Computed values

In₂NP (Pmc2₁), under uniaxial strain of +1% in the [100] direction by SevenNet-l3i5+D3(BJ) (machine-learned potential) => energy relative to the unstrained cell 0.432 meV/atom, uniaxial stress, positive in tension 0.690 GPa
WSTe (R3m), biaxial ε∥ = +0.5%, (0001) plane by r2SCAN+rVV10 => energy relative to the unstrained cell 0.706 meV/atom, mean in-plane stress, positive in tension 1.085 GPa
Bi2SSeTe (R3m), +0.5% biaxial strain in the (0001) plane by SevenNet-l3i5+D3(BJ) (machine-learned potential) => energy relative to the unstrained cell 0.269 meV/atom, mean in-plane stress, positive in tension 0.298 GPa
PtPdAu₂ (P2/m), under uniaxial strain of -0.75% in the [100] direction by EAM (force field) => energy relative to the unstrained cell 0.264 meV/atom, uniaxial stress, positive in tension -0.714 GPa
TiPtSi (Pnma), biaxial ε∥ = -2%, (010) plane by PBEsol => energy relative to the unstrained cell 12.66 meV/atom, mean in-plane stress, positive in tension -7.153 GPa
NbP (I4₁md), uniaxially strained by +2% along [001], zero transverse strain by LDA => energy relative to the unstrained cell 5.252 meV/atom, uniaxial stress, positive in tension 5.428 GPa
tetragonal CaWO₄, -3% biaxial strain in (001), no Poisson relaxation by PET-OMat-S (machine-learned potential) => energy relative to the unstrained cell 16.82 meV/atom, mean in-plane stress, positive in tension -7.246 GPa
tetragonal SrC₂, under uniaxial strain of +1.5% in the [110] direction by PET-OMAD-S (machine-learned potential) => energy relative to the unstrained cell 1.179 meV/atom, uniaxial stress, positive in tension 1.311 GPa
CaGa₂P₂ (P6₃/mmc), biaxial ε∥ = +0.8%, (0001) plane by PBE => energy relative to the unstrained cell 1.103 meV/atom, mean in-plane stress, positive in tension 1.146 GPa
CuAu-ordered AlGaN₂ (P4̄m2), biaxial ε∥ = +2%, (001) plane by PET-MAD-S 1.6+D3(BJ) (machine-learned potential) => energy relative to the unstrained cell 7.573 meV/atom, mean in-plane stress, positive in tension 5.397 GPa
ThCr2Si2-type PrCo₂Si₂ (I4/mmm), biaxial ε∥ = -0.8%, (001) plane by CHGNet 0.3.0 (machine-learned potential) => energy relative to the unstrained cell 0.870 meV/atom, mean in-plane stress, positive in tension -1.147 GPa
Sb3AsSe3 (R3m), +2.4% uniaxial strain along [1-100] by r2SCAN+rVV10 => energy relative to the unstrained cell 1.035 meV/atom, uniaxial stress, positive in tension 0.447 GPa
InGaZnO4 (R3m), -3% uniaxial strain along [0001] by r2SCAN => energy relative to the unstrained cell 6.257 meV/atom, uniaxial stress, positive in tension -5.599 GPa
PbHfO₃ (Amm2), biaxial ε∥ = +2.4%, (100) plane by MACE-MPA-0 (machine-learned potential) => energy relative to the unstrained cell 12.56 meV/atom, mean in-plane stress, positive in tension 5.221 GPa
MgBrI (P3m1), under uniaxial strain of -0.8% in the [112̄0] direction by PBE+D3(BJ) => energy relative to the unstrained cell 0.325 meV/atom, uniaxial stress, positive in tension -0.405 GPa
VSnS₄ (P3m1), biaxial ε∥ = -0.75%, (0001) plane by PET-OMat-S+D3(BJ) (machine-learned potential) => energy relative to the unstrained cell 1.003 meV/atom, mean in-plane stress, positive in tension -1.079 GPa
zinc-blende HgSe, biaxial ε∥ = -2.4%, (111) plane by Stillinger-Weber (force field) => energy relative to the unstrained cell 8.997 meV/atom, mean in-plane stress, positive in tension -2.175 GPa
monoclinic BaBiO₃ (C2/m), biaxial ε∥ = +1%, (100) plane by PBE => energy relative to the unstrained cell 2.101 meV/atom, mean in-plane stress, positive in tension 2.080 GPa, density of states within about 0.2 eV of the Fermi level 0.039 states/eV per atom
ZrMo₃N₄ (P3̄m1), applied [11̄00]–[0001] shear of +2.25% by SevenNet-0 (machine-learned potential) => energy relative to the unstrained cell 1.781 meV/atom, shear stress 2.392 GPa
cubic perovskite BaTiO₃, under uniaxial strain of +1% in the [110] direction by PET-OMAD-S (machine-learned potential) => energy relative to the unstrained cell 1.081 meV/atom, uniaxial stress, positive in tension 2.732 GPa
Fe (Fm3̄m), biaxial ε∥ = +3%, (110) plane by PBEsol (remark: doubtful) => energy relative to the unstrained cell 34.02 meV/atom, mean in-plane stress, positive in tension 13.99 GPa
Na₄SnO₄ (P1̄), under uniaxial strain of -3% in the [001] direction by PET-MAD-S 1.6 (machine-learned potential) => energy relative to the unstrained cell 2.185 meV/atom, uniaxial stress, positive in tension -1.550 GPa
SnGe₅Si₁₀ (P1), under uniaxial strain of -2.4% in the [010] direction by PBEsol => energy relative to the unstrained cell 5.667 meV/atom, uniaxial stress, positive in tension -3.492 GPa
Li₂TaNbO₆ (R3̄), under uniaxial strain of +1.6% in the [0001] direction by MACE-MPA-0 (machine-learned potential) => energy relative to the unstrained cell 1.730 meV/atom, uniaxial stress, positive in tension 3.159 GPa
Ni₆GeSi (P4/mmm), biaxial ε∥ = -2.4%, (001) plane by PBEsol => energy relative to the unstrained cell 13.58 meV/atom, mean in-plane stress, positive in tension -9.083 GPa
Ba₂SrZr₂SnO₉ (P3m1), biaxial ε∥ = -1%, (0001) plane by rigid-ion Morse (force field) => energy relative to the unstrained cell 2.757 meV/atom, mean in-plane stress, positive in tension -3.120 GPa
Al₂PAs (R3m), uniaxially strained by +3% along [0001], zero transverse strain by PET-MAD-S 1.6+D3(BJ) (machine-learned potential) => energy relative to the unstrained cell 8.862 meV/atom, uniaxial stress, positive in tension 4.332 GPa
Se₅Te (C2), biaxial ε∥ = +1.5%, (010) plane by PBE+D3(BJ) => energy relative to the unstrained cell 2.454 meV/atom, mean in-plane stress, positive in tension 1.047 GPa
ScInN₂ (C2/m), applied [100]–[010] shear of +3.38% by PBEsol => energy relative to the unstrained cell 4.306 meV/atom, shear stress 3.435 GPa
Cu₄CoNiSn₂ (Amm2), under uniaxial strain of +2.4% in the [001] direction by SevenNet-l3i5 (machine-learned potential) => energy relative to the unstrained cell 2.366 meV/atom, uniaxial stress, positive in tension 2.259 GPa
IrMoO₅ (Amm2), biaxial ε∥ = -0.8%, (001) plane by PBEsol (remark: doubtful) => energy relative to the unstrained cell 3.342 meV/atom
KTi2CP (P4mm), -1.5% biaxial strain in the (110) plane by MACE-MPA-0 (machine-learned potential) => energy relative to the unstrained cell 3.218 meV/atom, mean in-plane stress, positive in tension -1.635 GPa